Relaxed structures from a DFT study of Cr on Al's site in Al7BN8 (Cm)

They can include metastable forms and reference structures, such as a clean host or a free molecule. Learned potentials proposed many of the starting structures, and made any amorphous part.

A periodic cell (Al41B6CrN48, charge +3), relaxed in r2SCAN with forces of up to 0.15 eV/Å left:
96
Lattice="9.7657 0 0.0055 4.8829 -9.1373 0.0027 -0.0177 0 -10.5579" pbc="T T T"
Al 9.974 -9.119 -10.531
N 8.007 -9.034 -10.478
Al 9.85 -6.085 -10.507
N 12.964 -6.096 -10.539
N 8.016 -3.056 -10.542
Al 9.896 -3.048 -10.53
N 7.912 -6.13 -10.36
N 5.633 -7.619 -9.627
Cr 7.436 -7.564 -9.606
N 10.452 -7.587 -9.639
Al 12.317 -7.586 -9.644
Al 2.519 -4.605 -9.64
N 10.399 -4.581 -9.615
N 5.509 -4.533 -9.639
Al 7.362 -1.552 -9.648
Al 2.47 -1.501 -9.595
N 5.46 -1.538 -9.63
N 10.372 -1.487 -9.616
Al 7.369 -4.449 -9.548
N 8.004 -7.482 -8.016
Al 9.96 -7.582 -7.873
Al 4.949 -4.583 -7.855
Al 9.789 -1.582 -7.851
Al 4.994 -7.638 -7.792
N 12.86 -7.528 -7.811
N 3.048 -4.723 -7.794
Al 9.851 -4.549 -7.84
N 7.931 -4.364 -7.763
N 7.891 -1.648 -7.803
Al 4.955 -1.511 -7.839
N 3.006 -1.431 -7.739
N 10.401 -9.116 -7
N 5.559 -6.101 -7.002
N 10.618 -6.074 -7.008
B 12.241 -6.069 -6.974
Al 7.379 -5.97 -6.991
N 10.425 -3.053 -6.971
N 5.69 -3.044 -7.015
B 7.332 -3.018 -6.984
N 0.838 -0.081 -6.98
Al 7.375 -0.008 -6.984
Al 2.49 -3.124 -6.946
B 2.314 -0.415 -6.788
N 12.739 -6.101 -5.4
N 7.856 -3.032 -5.398
N 2.952 -0.085 -5.424
Al 4.866 -6.1 -5.283
N 8.016 -6.114 -5.297
Al 9.896 -6.1 -5.261
Al 4.999 -3.052 -5.256
Al 9.753 -3.053 -5.257
Al 4.875 -0.02 -5.283
N 7.988 -0.013 -5.255
N 3.123 -3.068 -5.229
Al 0.077 -0.035 -5.223
Al 7.346 -7.621 -4.467
N 10.351 -7.652 -4.365
Al 12.236 -7.655 -4.376
N 5.481 -7.611 -4.382
Al 2.477 -4.558 -4.356
N 5.492 -4.605 -4.375
Al 7.366 -4.591 -4.436
N 5.476 -1.505 -4.354
Al 7.355 -1.498 -4.357
N 10.363 -4.56 -4.348
Al 2.478 -1.613 -4.303
N 10.371 -1.562 -4.326
Al 4.916 -7.652 -2.615
Al 9.843 -7.593 -2.592
N 7.889 -7.452 -2.592
N 7.89 -4.748 -2.569
Al 9.84 -4.591 -2.577
Al 4.921 -4.525 -2.614
Al 4.956 -1.53 -2.575
Al 9.823 -1.523 -2.56
N 12.782 -7.75 -2.526
N 3.018 -4.439 -2.507
N 3.036 -1.625 -2.471
N 7.908 -1.403 -2.511
B 7.221 -6.096 -2.189
N 5.736 -6.096 -1.824
N 5.542 -9.125 -1.71
Al 7.365 -9.099 -1.732
N 10.576 -9.128 -1.739
N 10.409 -6.095 -1.689
Al 12.269 -6.099 -1.694
N 5.534 -3.051 -1.718
Al 7.366 -3.062 -1.705
N 10.579 -3.051 -1.724
B 2.442 -3.046 -1.699
B 7.343 -0.003 -1.741
N 2.981 -3.019 -0.098
N 7.891 -0.002 -0.118
Al 5.083 -6.039 -0.037
Al 4.881 -3.034 -0.005
Al 9.771 -0.037 -0.013

A periodic cell (Al41B6CrN48, charge +1, atomic moments summing to 1.8 μB), relaxed in r2SCAN with forces of up to 0.19 eV/Å left:
96
Lattice="9.7657 0 0.0055 4.8829 -9.1373 0.0027 -0.0177 0 -10.5579" pbc="T T T"
Al 5.017 -6.074 -10.552
N 12.907 -6.101 -10.529
Al 9.889 -3.05 -10.535
N 8.012 -3.049 -10.533
N 3.125 -0.002 -10.534
Al 5.044 -0.005 -10.541
N 5.531 -7.642 -9.64
Cr 7.419 -7.642 -9.635
N 10.357 -7.588 -9.632
Al 12.25 -7.583 -9.639
Al 2.495 -4.606 -9.643
N 10.377 -4.595 -9.631
N 5.489 -4.54 -9.634
Al 7.362 -4.511 -9.62
Al 7.371 -1.557 -9.64
Al 2.47 -1.52 -9.625
N 5.484 -1.548 -9.634
N 10.366 -1.499 -9.628
Al 4.945 -4.58 -7.855
Al 9.838 -4.558 -7.852
Al 4.952 -1.515 -7.852
N 7.921 -7.739 -7.794
Al 4.958 -7.611 -7.834
Al 9.866 -7.622 -7.844
N 12.809 -7.5 -7.806
N 3.032 -4.699 -7.798
N 7.92 -4.441 -7.795
N 7.91 -1.657 -7.797
Al 9.822 -1.545 -7.848
N 3.029 -1.4 -7.794
N 5.54 -6.092 -6.994
Al 7.373 -6.061 -6.968
N 10.592 -6.09 -7.013
B 12.226 -6.084 -6.989
Al 2.494 -3.056 -6.973
N 5.7 -3.048 -7.014
B 7.33 -3.042 -6.988
N 10.421 -3.049 -6.988
B 2.431 -0.055 -6.977
N 0.821 -0.012 -7.014
N 5.539 -0.001 -6.994
Al 7.383 -0.009 -6.98
N 12.744 -6.095 -5.397
N 7.86 -3.05 -5.396
N 2.977 -0.006 -5.409
Al 4.876 -6.094 -5.275
N 8.023 -6.096 -5.258
Al 9.901 -6.093 -5.253
N 3.137 -3.051 -5.253
Al 5.013 -3.049 -5.254
Al 9.761 -3.048 -5.271
Al 0.123 -0.006 -5.253
Al 4.881 -0.006 -5.276
N 8.016 -0.004 -5.255
Al 12.257 -7.651 -4.368
N 5.497 -7.593 -4.36
Al 7.376 -7.586 -4.378
N 10.376 -7.643 -4.357
N 5.498 -4.599 -4.359
Al 7.378 -4.604 -4.367
Al 2.493 -4.54 -4.366
N 10.377 -4.546 -4.354
Al 2.493 -1.565 -4.368
N 10.38 -1.55 -4.351
N 5.494 -1.5 -4.355
Al 7.375 -1.493 -4.365
Al 4.949 -7.629 -2.588
Al 9.845 -7.603 -2.582
Al 4.956 -4.553 -2.586
Al 9.846 -4.583 -2.578
Al 4.962 -1.538 -2.579
Al 9.838 -1.517 -2.577
N 12.803 -7.746 -2.52
N 7.92 -7.486 -2.523
N 7.922 -4.709 -2.515
N 3.041 -4.444 -2.519
N 3.042 -1.647 -2.517
N 7.923 -1.399 -2.518
B 7.325 -6.099 -1.778
Al 7.375 -9.135 -1.732
N 5.713 -6.094 -1.75
N 10.432 -6.095 -1.711
Al 12.275 -6.096 -1.702
B 2.454 -3.051 -1.722
N 5.547 -3.049 -1.713
Al 7.385 -3.05 -1.701
N 10.592 -3.047 -1.733
N 0.661 0.001 -1.72
N 5.709 0.001 -1.74
B 7.346 -0.001 -1.73
N 12.753 -9.135 -0.11
N 7.874 -6.09 -0.112
N 2.986 -3.044 -0.12
Al 9.796 -6.084 0.003
Al 4.885 -3.044 0
Al 9.767 -0.021 -0.007

A periodic cell (Al41B6CrN48, charge -1, atomic moments summing to 3.2 μB), relaxed in r2SCAN with forces of up to 0.27 eV/Å left:
96
Lattice="9.7657 0 0.0055 4.8829 -9.1373 0.0027 -0.0177 0 -10.5579" pbc="T T T"
Al 4.867 -3.042 -10.552
Al 4.889 -9.121 -10.547
Al 5.014 -6.093 -10.544
N 12.88 -6.096 -10.534
N 8.008 -3.044 -10.531
Al 9.883 -3.042 -10.529
Al 4.987 -0.013 -10.542
Al 7.367 -4.573 -9.653
N 5.45 -7.622 -9.627
N 10.307 -7.577 -9.624
Al 12.23 -7.579 -9.638
Al 2.486 -4.604 -9.648
N 10.369 -4.595 -9.635
N 5.478 -4.54 -9.639
Al 7.379 -1.556 -9.644
Al 2.49 -1.473 -9.64
N 5.502 -1.548 -9.631
N 10.37 -1.496 -9.628
Cr 7.473 -7.483 -9.543
Al 4.963 -7.616 -7.855
Al 4.953 -4.594 -7.861
Al 9.829 -4.564 -7.857
Al 4.952 -1.528 -7.857
Al 9.826 -7.657 -7.811
N 12.787 -7.5 -7.793
N 3.03 -4.714 -7.799
N 7.918 -4.419 -7.787
N 7.925 -1.649 -7.802
Al 9.841 -1.538 -7.85
N 3.043 -1.437 -7.791
N 7.946 -7.851 -7.59
N 5.532 -6.099 -6.989
Al 7.378 -6.124 -7.023
N 10.581 -6.1 -7.012
B 12.216 -6.103 -6.999
Al 2.499 -3.065 -6.984
N 5.703 -3.056 -7.016
B 7.345 -3.058 -7.007
N 10.425 -3.056 -6.99
N 0.817 -0.019 -6.995
N 5.555 -0.031 -6.975
Al 7.39 -0.015 -6.975
B 2.47 -0.019 -6.942
N 12.747 -6.104 -5.395
N 7.864 -3.041 -5.407
Al 4.88 -6.1 -5.279
N 8.01 -6.089 -5.269
Al 9.883 -6.097 -5.258
N 3.133 -3.061 -5.255
Al 5.009 -3.05 -5.262
Al 9.759 -3.053 -5.277
N 2.981 -0.046 -5.335
Al 4.875 -0.019 -5.263
Al 0.13 -0.011 -5.249
N 8.02 -0.007 -5.245
Al 12.26 -7.653 -4.364
N 5.498 -7.595 -4.359
Al 7.382 -7.59 -4.377
N 10.38 -7.646 -4.362
Al 2.499 -4.551 -4.371
N 5.49 -4.596 -4.367
Al 7.371 -4.594 -4.4
N 10.388 -4.55 -4.366
Al 7.381 -1.499 -4.359
Al 2.487 -1.583 -4.344
N 10.371 -1.564 -4.343
N 5.502 -1.512 -4.346
Al 4.963 -7.62 -2.58
Al 9.836 -7.604 -2.584
N 7.927 -7.488 -2.551
Al 4.957 -4.551 -2.586
N 7.927 -4.647 -2.587
Al 9.838 -4.571 -2.593
Al 4.952 -1.534 -2.569
Al 9.84 -1.509 -2.564
N 12.81 -7.742 -2.523
N 3.044 -4.446 -2.528
N 3.035 -1.667 -2.519
N 7.926 -1.391 -2.514
N 5.701 -6.078 -1.761
B 7.354 -6.049 -1.763
N 5.546 -9.132 -1.717
Al 7.39 -9.123 -1.693
N 10.599 -9.132 -1.736
B 12.228 -9.136 -1.717
N 10.443 -6.087 -1.74
Al 12.28 -6.093 -1.706
B 2.46 -3.042 -1.712
N 5.546 -3.044 -1.712
Al 7.389 -3.044 -1.701
N 10.59 -3.046 -1.73
N 7.894 -5.964 -0.304
N 12.751 -9.129 -0.111
N 2.985 -3.058 -0.117
Al 9.76 -6.066 -0.036
N 3.171 -0.065 -0.019

A periodic cell (Al41B6CrN48, charge -3, atomic moments summing to 3.2 μB), relaxed in r2SCAN with forces of up to 0.39 eV/Å left:
96
Lattice="9.7657 0 0.0055 4.8829 -9.1373 0.0027 -0.0177 0 -10.5579" pbc="T T T"
Al 0.011 -0.002 -10.555
Al 9.897 -9.136 -10.524
Al 5.046 -6.103 -10.543
Al 9.679 -6.132 -10.472
N 12.912 -6.076 -10.543
Al 4.88 -3.056 -10.545
N 8.01 -3.071 -10.518
Al 9.882 -3.062 -10.521
N 5.354 -7.652 -9.636
N 10.489 -7.637 -9.646
Al 12.347 -7.595 -9.639
Al 7.421 -4.662 -9.592
Al 2.493 -4.608 -9.645
N 10.394 -4.588 -9.639
N 5.497 -4.544 -9.638
N 5.501 -1.561 -9.631
Al 7.376 -1.574 -9.641
N 10.379 -1.509 -9.632
Al 2.501 -1.448 -9.638
Cr 7.528 -7.337 -9.467
Al 4.999 -7.617 -7.854
Al 9.738 -7.58 -7.913
Al 4.982 -4.581 -7.86
Al 9.751 -4.627 -7.887
Al 9.827 -1.556 -7.852
Al 4.936 -1.496 -7.857
N 12.826 -7.476 -7.76
N 3.051 -4.717 -7.795
N 7.914 -1.585 -7.799
N 3.031 -1.476 -7.79
N 7.871 -4.259 -7.715
N 7.903 -7.944 -7.537
Al 7.442 -6.109 -7.151
N 10.412 -9.115 -6.999
Al 12.247 -9.101 -6.977
N 5.563 -6.089 -6.994
N 10.615 -6.1 -7.001
B 12.229 -6.108 -7.007
Al 2.48 -3.092 -6.989
N 10.403 -3.091 -7.001
N 5.674 -3.011 -7.002
B 7.332 -2.994 -6.992
N 0.793 -0.052 -6.983
B 2.446 -0.055 -6.929
N 12.764 -6.098 -5.371
N 7.856 -2.999 -5.381
Al 9.747 -9.136 -5.285
Al 4.897 -6.097 -5.295
N 8.014 -6.082 -5.313
Al 9.883 -6.1 -5.277
Al 9.751 -3.062 -5.283
Al 4.988 -3.036 -5.262
N 2.973 -0.072 -5.313
Al 0.11 -0.019 -5.251
N 3.112 -3.065 -5.247
N 7.999 0 -5.237
N 5.494 -7.601 -4.372
Al 7.383 -7.588 -4.42
N 10.379 -7.639 -4.355
Al 12.257 -7.641 -4.355
Al 2.49 -4.558 -4.363
N 5.487 -4.585 -4.376
Al 7.371 -4.586 -4.441
N 10.381 -4.557 -4.354
Al 2.478 -1.588 -4.327
N 10.362 -1.57 -4.341
N 5.485 -1.498 -4.346
Al 7.366 -1.489 -4.345
Al 4.961 -7.626 -2.588
Al 9.832 -7.6 -2.572
N 7.925 -7.501 -2.595
Al 4.949 -4.557 -2.594
N 7.919 -4.642 -2.632
Al 9.827 -4.597 -2.57
Al 4.947 -1.534 -2.564
Al 9.839 -1.52 -2.562
N 12.81 -7.744 -2.519
N 3.036 -4.452 -2.526
N 3.032 -1.669 -2.504
N 7.924 -1.403 -2.509
N 5.685 -6.083 -1.79
B 7.345 -6.046 -1.804
Al 7.403 -9.101 -1.674
N 10.423 -6.101 -1.69
Al 12.26 -6.098 -1.682
N 5.546 -3.052 -1.718
Al 7.393 -3.073 -1.691
N 10.587 -3.053 -1.728
B 2.463 -3.04 -1.697
N 0.672 -0.002 -1.73
N 5.719 -0.006 -1.745
B 7.348 -0.021 -1.705
N 7.871 -5.952 -0.402
N 2.996 -3.049 -0.122
N 7.893 -0.039 -0.145
N 3.196 -0.027 -0.002

A periodic cell (Al41B6CrN48, charge -2, atomic moments summing to 2.7 μB), relaxed in r2SCAN with forces of up to 0.33 eV/Å left:
96
Lattice="9.7657 0 0.0055 4.8829 -9.1373 0.0027 -0.0177 0 -10.5579" pbc="T T T"
Al 4.899 -9.12 -10.543
Al 5.035 -6.096 -10.546
Al 9.707 -6.074 -10.544
N 12.895 -6.098 -10.529
Al 4.884 -3.053 -10.546
N 8.01 -3.069 -10.52
Al 9.881 -3.046 -10.524
Al 4.985 -0.013 -10.537
N 5.467 -7.625 -9.629
N 10.343 -7.601 -9.634
Al 12.243 -7.585 -9.633
Al 2.496 -4.605 -9.642
Al 7.41 -4.65 -9.602
N 10.388 -4.583 -9.639
N 5.494 -4.547 -9.637
N 5.501 -1.551 -9.631
Al 7.379 -1.572 -9.637
Al 2.493 -1.466 -9.638
N 10.372 -1.497 -9.628
Cr 7.503 -7.412 -9.502
Al 4.988 -7.619 -7.854
Al 4.976 -4.583 -7.858
Al 9.773 -4.601 -7.874
Al 4.94 -1.507 -7.855
Al 9.77 -7.61 -7.839
N 12.806 -7.489 -7.789
N 3.046 -4.718 -7.794
N 7.916 -1.605 -7.797
Al 9.827 -1.552 -7.848
N 3.032 -1.468 -7.792
N 7.883 -4.293 -7.729
N 7.905 -7.934 -7.576
Al 7.429 -6.114 -7.132
N 10.422 -9.133 -6.984
Al 12.26 -9.122 -6.974
N 5.557 -6.096 -7
N 10.604 -6.098 -7.002
B 12.229 -6.1 -7.003
Al 2.487 -3.086 -6.984
N 10.411 -3.079 -6.996
N 5.683 -3.023 -7.005
B 7.337 -3.013 -6.992
N 0.8 -0.044 -6.989
B 2.454 -0.059 -6.941
N 12.764 -6.102 -5.387
N 7.86 -3.01 -5.384
Al 4.9 -6.098 -5.295
N 8.017 -6.088 -5.311
Al 9.885 -6.097 -5.265
Al 9.754 -3.057 -5.279
Al 4.999 -3.04 -5.26
N 2.977 -0.067 -5.328
Al 4.87 -0.009 -5.271
N 3.122 -3.064 -5.248
Al 0.118 -0.018 -5.25
N 8.008 -0.001 -5.239
N 5.497 -7.599 -4.37
Al 7.384 -7.591 -4.416
N 10.382 -7.641 -4.355
Al 12.26 -7.644 -4.36
Al 2.5 -4.557 -4.367
N 5.492 -4.59 -4.375
Al 7.376 -4.593 -4.433
N 10.389 -4.553 -4.36
Al 2.482 -1.587 -4.333
N 10.366 -1.567 -4.338
N 5.494 -1.502 -4.341
Al 7.374 -1.491 -4.345
Al 4.962 -7.622 -2.59
Al 9.833 -7.599 -2.577
N 7.924 -7.499 -2.587
N 7.925 -4.65 -2.616
Al 4.957 -4.555 -2.595
Al 9.835 -4.582 -2.585
Al 4.951 -1.535 -2.564
Al 9.839 -1.513 -2.559
N 12.809 -7.743 -2.52
N 3.044 -4.451 -2.525
N 3.034 -1.668 -2.508
N 7.924 -1.395 -2.502
N 5.691 -6.083 -1.781
B 7.351 -6.058 -1.799
N 5.547 -9.132 -1.72
Al 7.393 -9.11 -1.689
N 10.598 -9.135 -1.733
N 10.437 -6.09 -1.714
Al 12.275 -6.096 -1.693
Al 7.392 -3.067 -1.692
B 2.465 -3.041 -1.702
N 5.548 -3.05 -1.715
N 10.59 -3.049 -1.727
B 7.348 -0.007 -1.709
N 7.875 -5.982 -0.372
N 2.997 -3.056 -0.119
N 7.878 -0.002 -0.115
N 3.167 -0.039 -0.007

A periodic cell (Al41B6CrN48, charge -2, atomic moments summing to 3.7 μB), relaxed in r2SCAN with forces of up to 0.36 eV/Å left:
96
Lattice="9.7657 0 0.0055 4.8829 -9.1373 0.0027 -0.0177 0 -10.5579" pbc="T T T"
Al 4.863 -3.044 -10.551
Al 0.001 -0.003 -10.556
Al 9.89 -9.136 -10.528
Al 5.019 -6.101 -10.542
Al 9.718 -6.125 -10.538
N 12.892 -6.073 -10.548
N 8.007 -3.051 -10.528
Al 9.881 -3.057 -10.526
Al 2.48 -4.607 -9.651
N 5.326 -7.649 -9.636
N 10.456 -7.615 -9.639
Al 12.332 -7.591 -9.644
Al 7.376 -4.596 -9.646
N 10.369 -4.603 -9.634
N 5.48 -4.538 -9.642
N 5.502 -1.557 -9.632
Al 7.375 -1.562 -9.649
N 10.38 -1.508 -9.632
Al 2.501 -1.445 -9.641
Cr 7.491 -7.368 -9.485
Al 4.967 -7.617 -7.859
Al 9.803 -7.644 -7.878
Al 4.957 -4.593 -7.865
Al 9.816 -4.577 -7.864
Al 4.95 -1.52 -7.86
Al 9.842 -1.539 -7.855
N 12.8 -7.487 -7.762
N 3.032 -4.714 -7.799
N 7.911 -4.378 -7.769
N 7.925 -1.631 -7.805
N 3.042 -1.445 -7.788
N 7.952 -7.875 -7.538
Al 7.387 -6.124 -7.051
Al 12.264 -9.135 -6.974
N 5.535 -6.095 -6.987
N 10.58 -6.103 -7.015
B 12.213 -6.113 -7.003
Al 2.497 -3.069 -6.985
N 10.421 -3.062 -6.993
N 5.696 -3.048 -7.015
B 7.344 -3.048 -7.007
N 0.812 -0.024 -6.992
N 5.549 -0.018 -6.986
B 2.468 -0.02 -6.929
N 12.746 -6.102 -5.384
N 7.863 -3.029 -5.404
Al 4.88 -6.1 -5.282
N 8.005 -6.084 -5.279
Al 9.877 -6.103 -5.269
N 3.126 -3.062 -5.251
Al 9.758 -3.057 -5.278
Al 5.002 -3.047 -5.264
N 2.978 -0.055 -5.314
Al 0.126 -0.014 -5.251
Al 4.87 -0.011 -5.276
N 8.014 -0.008 -5.242
Al 12.258 -7.651 -4.359
N 5.493 -7.598 -4.362
Al 7.379 -7.587 -4.385
N 10.379 -7.645 -4.361
Al 2.492 -4.553 -4.368
N 5.485 -4.593 -4.368
Al 7.366 -4.59 -4.414
N 10.382 -4.556 -4.363
Al 7.375 -1.498 -4.357
Al 2.484 -1.585 -4.333
N 10.368 -1.567 -4.343
N 5.495 -1.509 -4.349
Al 4.962 -7.624 -2.579
Al 9.835 -7.605 -2.58
N 7.927 -7.488 -2.565
Al 4.951 -4.554 -2.586
N 7.922 -4.637 -2.611
Al 9.831 -4.585 -2.581
Al 4.947 -1.534 -2.567
Al 9.841 -1.516 -2.564
N 12.81 -7.743 -2.522
N 3.038 -4.448 -2.53
N 3.032 -1.665 -2.51
N 7.925 -1.401 -2.518
N 5.694 -6.08 -1.769
B 7.351 -6.038 -1.778
Al 7.4 -9.105 -1.671
N 10.431 -6.097 -1.72
Al 12.267 -6.095 -1.699
Al 7.389 -3.053 -1.7
N 10.588 -3.052 -1.729
B 2.46 -3.037 -1.705
N 5.544 -3.046 -1.714
N 0.671 -0.001 -1.725
N 5.717 -0.002 -1.746
B 7.344 -0.014 -1.713
N 7.895 -5.929 -0.353
N 2.982 -3.05 -0.117
N 7.879 -0.029 -0.145
N 3.192 -0.029 -0.002

A periodic cell (Al41B6CrN48, atomic moments summing to 2.6 μB), relaxed in r2SCAN with forces of up to 0.23 eV/Å left:
96
Lattice="9.7657 0 0.0055 4.8829 -9.1373 0.0027 -0.0177 0 -10.5579" pbc="T T T"
Al 4.877 -9.129 -10.552
Al 5.018 -6.087 -10.55
N 12.894 -6.097 -10.531
N 8.018 -3.031 -10.544
Al 9.894 -3.04 -10.534
Al 5.018 -0.008 -10.543
Al 7.363 -4.516 -9.666
N 5.497 -7.627 -9.628
Cr 7.467 -7.593 -9.602
N 10.32 -7.578 -9.624
Al 12.235 -7.576 -9.636
Al 2.488 -4.604 -9.647
N 10.369 -4.596 -9.639
N 5.486 -4.539 -9.64
Al 7.375 -1.551 -9.644
Al 2.482 -1.49 -9.628
N 5.494 -1.548 -9.633
N 10.368 -1.491 -9.627
Al 4.949 -4.592 -7.86
Al 9.834 -4.57 -7.859
Al 4.951 -1.524 -7.855
Al 4.962 -7.62 -7.846
Al 9.837 -7.649 -7.82
N 12.798 -7.504 -7.799
N 3.031 -4.71 -7.8
N 7.915 -4.471 -7.813
N 7.917 -1.664 -7.801
Al 9.834 -1.543 -7.847
N 3.036 -1.416 -7.787
N 7.92 -7.816 -7.67
N 5.537 -6.1 -6.99
Al 7.373 -6.105 -6.957
N 10.584 -6.101 -7.011
B 12.219 -6.099 -6.994
Al 2.496 -3.062 -6.98
N 5.702 -3.058 -7.018
B 7.332 -3.057 -7.003
N 10.42 -3.059 -6.993
N 0.817 -0.019 -6.999
B 2.454 -0.023 -6.95
N 5.548 -0.023 -6.981
Al 7.386 -0.016 -6.978
N 12.744 -6.102 -5.396
N 7.862 -3.052 -5.412
N 2.978 -0.03 -5.357
Al 4.876 -6.099 -5.275
Al 9.897 -6.097 -5.252
N 3.134 -3.055 -5.255
Al 5.01 -3.052 -5.259
Al 9.761 -3.053 -5.277
Al 4.877 -0.015 -5.265
N 8.019 -0.008 -5.252
N 8.021 -6.096 -5.244
Al 0.127 -0.01 -5.25
Al 12.26 -7.655 -4.366
N 5.497 -7.595 -4.358
Al 7.379 -7.593 -4.364
N 10.381 -7.647 -4.358
N 5.493 -4.598 -4.363
Al 7.374 -4.597 -4.379
Al 2.498 -4.545 -4.369
N 10.386 -4.548 -4.361
Al 2.49 -1.575 -4.351
N 5.501 -1.511 -4.352
Al 7.38 -1.498 -4.367
N 10.374 -1.56 -4.347
Al 4.956 -7.619 -2.582
Al 9.838 -7.601 -2.584
N 7.926 -4.663 -2.557
Al 9.842 -4.571 -2.588
Al 4.956 -4.549 -2.585
Al 4.956 -1.534 -2.576
Al 9.841 -1.508 -2.57
N 12.806 -7.741 -2.521
N 7.924 -7.48 -2.533
N 3.042 -4.441 -2.523
N 3.039 -1.652 -2.515
N 7.926 -1.387 -2.52
N 5.705 -6.079 -1.757
B 7.344 -6.058 -1.756
N 5.544 -9.129 -1.714
Al 7.384 -9.121 -1.709
N 10.597 -9.132 -1.738
B 12.227 -9.132 -1.726
N 10.438 -6.087 -1.731
Al 12.278 -6.09 -1.703
B 2.458 -3.041 -1.717
N 5.548 -3.042 -1.713
Al 7.389 -3.036 -1.711
N 10.594 -3.042 -1.733
N 7.871 -6.02 -0.236
N 12.748 -9.126 -0.11
N 2.985 -3.048 -0.116
Al 9.767 -6.073 -0.028
Al 4.883 -3.042 0.001
N 3.165 -0.037 -0.001

A periodic cell (Al41B6CrN48, charge +2, atomic moments summing to 0.9 μB), relaxed in r2SCAN with forces of up to 0.22 eV/Å left:
96
Lattice="9.7657 0 0.0055 4.8829 -9.1373 0.0027 -0.0177 0 -10.5579" pbc="T T T"
N 8.004 -9.077 -10.5
Al 9.946 -9.117 -10.53
Al 9.817 -6.088 -10.51
N 12.96 -6.093 -10.543
N 8.014 -3.052 -10.539
Al 9.894 -3.053 -10.526
N 7.928 -6.088 -10.396
Al 7.363 -1.551 -9.65
N 5.588 -7.63 -9.63
Cr 7.442 -7.574 -9.602
N 10.454 -7.59 -9.646
Al 12.315 -7.585 -9.648
Al 2.52 -4.607 -9.642
N 10.405 -4.583 -9.615
N 5.501 -4.53 -9.638
Al 7.371 -4.477 -9.567
Al 2.472 -1.496 -9.608
N 5.464 -1.538 -9.631
N 10.37 -1.492 -9.62
N 8.043 -7.438 -7.974
Al 9.932 -7.577 -7.88
Al 4.953 -4.582 -7.857
Al 9.791 -1.579 -7.856
Al 5.001 -7.632 -7.813
N 12.854 -7.519 -7.805
N 3.051 -4.719 -7.794
Al 9.844 -4.555 -7.845
N 7.923 -4.356 -7.762
N 7.894 -1.64 -7.803
Al 4.956 -1.508 -7.841
N 3.006 -1.431 -7.741
N 10.405 -9.115 -7.002
N 5.555 -6.096 -6.997
N 10.626 -6.074 -7.006
B 12.242 -6.074 -6.977
Al 7.382 -5.984 -6.997
Al 2.488 -3.123 -6.952
N 10.422 -3.054 -6.973
N 5.69 -3.04 -7.013
B 7.334 -3.022 -6.991
N 0.838 -0.08 -6.98
Al 7.374 0.001 -6.986
B 2.32 -0.405 -6.794
N 12.742 -6.103 -5.393
N 7.854 -3.031 -5.395
N 2.952 -0.082 -5.42
Al 4.868 -6.099 -5.285
N 8.015 -6.106 -5.287
Al 9.895 -6.099 -5.265
Al 4.998 -3.051 -5.259
Al 9.751 -3.055 -5.26
Al 4.876 -0.018 -5.289
N 7.989 -0.011 -5.253
N 3.121 -3.07 -5.232
Al 0.079 -0.031 -5.227
Al 7.349 -7.613 -4.458
N 10.35 -7.652 -4.364
Al 12.235 -7.655 -4.372
N 5.482 -7.61 -4.38
Al 2.479 -4.56 -4.354
N 5.492 -4.601 -4.373
Al 7.367 -4.591 -4.426
N 5.476 -1.504 -4.356
Al 7.355 -1.498 -4.357
N 10.365 -4.559 -4.348
Al 2.477 -1.612 -4.308
N 10.369 -1.563 -4.33
Al 4.921 -7.65 -2.61
Al 9.841 -7.593 -2.587
N 7.89 -7.458 -2.587
N 7.892 -4.745 -2.563
Al 9.841 -4.594 -2.575
Al 4.927 -4.532 -2.609
Al 4.956 -1.532 -2.575
Al 9.823 -1.523 -2.561
N 12.785 -7.751 -2.525
N 3.024 -4.44 -2.509
N 3.036 -1.632 -2.483
N 7.909 -1.407 -2.513
B 7.233 -6.099 -2.142
N 5.731 -6.096 -1.819
N 5.54 -9.13 -1.715
Al 7.368 -9.107 -1.719
N 10.575 -9.131 -1.738
N 10.416 -6.095 -1.693
Al 12.268 -6.099 -1.692
N 5.535 -3.052 -1.717
Al 7.369 -3.064 -1.7
N 10.578 -3.052 -1.725
B 2.443 -3.047 -1.7
B 7.342 -0.005 -1.732
N 2.984 -3.025 -0.104
N 7.891 -0.005 -0.124
Al 5.09 -6.059 -0.021
Al 4.882 -3.037 0
Al 0.012 -0.021 -0.01
